formula, case, method, Ge-O distance at the transition state (a bond that the reaction forms) [Å], Ge-H distance at the transition state (a bond that the reaction forms) [Å], scissile O–H bond length in the transition structure [Å], TS bond distance of the Ge–Ge bond cleaved in the reaction [Å], TS imaginary frequency (lower bound) [1/cm]
Ge(110) with a monolayer of H (one on each outermost Ge atom), "etch step (*Ge)(*GeH)2GeCl + H2O(g) → (*Ge)(*GeH)GeCl(OH) + *GeH2 (H2O breaking the Ge-Ge chain bond), 1.36 nm² cell", r²SCAN+rVV10, 1.93, 1.77, 1.19, 3.50, 714